Formula; Symmetry; Functional; Result
Rb2AuAgSe2; No. 12; HSE06; theoretical lowest direct band-gap energy E_dir 2.485 eV
Mn3Co4Ge; No. 139; PBEsol; average volume per atom 11 Å³ per atom